Simulation summary

NiAg2CuIr3 (space group Cm) by MACE-MPA-0 (machine-learned potential) -> volume 14.4 Å³/atom
SrCo4Ge6 (space group I-42m) by DFT (PBEsol) -> volume 15.2 Å³/atom